At the PET-OMat-S (machine-learned potential) level, In5P4Sb [I-4m2, #119] (remark: without LO-TO splitting) shows a top zone-centre optical mode of 300 1/cm.